Calculated properties

| formula | system | functional | distance from Fe to its nearest bonded neighbor at the lowest-energy domain-wall site [Å] | QTAIM (Bader) net charge of Fe at its lowest-energy position at the domain wall [e] | magnetic moment of Fe (at its best place at the wall) [μB] | distance from Fe to its nearest bonded neighbor in the preferred domain [Å] | Bader charge on Fe in the energetically favored domain [e] | magnetic moment of Fe (in its preferred domain) [μB] |
|---|---|---|---|---|---|---|---|---|
| Fe_Ti–V_O defect dipole at a (100) 180° ferroelectric domain wall in tetragonal BaTiO₃ | a and b fixed to SrTiO₃, charge state +1, defect sites at (0.5, 0.5, 0.5) and (0, 0.5, 0.5) in the non-polar parent cell, 65 Å² of wall per defect | r2SCAN+rVV10 | 1.85 | 1.70 | 3.92 | 1.85 | 1.70 | 3.92 |